Calculated properties

compound; space group; case; method; remark; orientationally averaged effective hole mass (harmonic average) [m_e]
Y3Al2BN6; P3m1; on the lattice of In3Al2BN6; r²SCAN; -; 1.317
ordered SnS1.25Se0.75; Cm; -; LDA; doubtful; 0.624
bismuth selenochloride (BiSeCl); Pnma; -; PBE+D3(BJ); -; 1.139
SnCl4; P2/c; -; PBE+D3(BJ); doubtful; 2.012